{"formula": "amorphous InGaZnO₄ cooled from the melt at 3 K/ps", "case": "O atom (bonded to 1 In and 2 Ga; 3.66 Å from the defect) at interstitial H (charge -1; as H on metal; nearest metals Zn at 1.8 Å, Zn at 2.0 Å, Ga at 2.0 Å, Ga at 2.8 Å and Zn at 3.1 Å)", "xc": "r2SCAN", "remark": "such values missed their lab check; a learned potential made the glass; usually not the lowest form at this charge", "C_Q(¹⁷O) [MHz]": 5.61, "asymmetry ηQ of the quadrupole coupling tensor": 0.35}